{"compound": "Y2RhAu", "space_group": "P4/mmm", "method": "DFT (r2SCAN)", "unscreened Drude plasma energy [eV]": 6.23, "lowest unscreened intraband plasma energy over electric-field directions [eV]": 6.16, "lowest plasmon energy [eV]": 11.10, "−ε′/ε″ (633 nm)": 0.53, "solar absorptivity of the opaque material [%]": 39, "visible transmittance T_vis at a film thickness of 10 nm [%]": 45}
{"compound": "Rb2Cd2BiAs", "space_group": "P4mm", "method": "r²SCAN+rVV10", "ab-plane hole mass [m₀]": 0.23, "hole eff. mass (c direction) [m₀]": 7.1}